Task: estimate the PET-OMat-S (machine-learned potential) result for beta-antimony tritelluride (pressurized to 2 GPa) (remark: doubtful: it includes the strain energy of another functional's geometry).
Answer: enthalpy difference with respect to the R-3m structure 57.11 meV/atom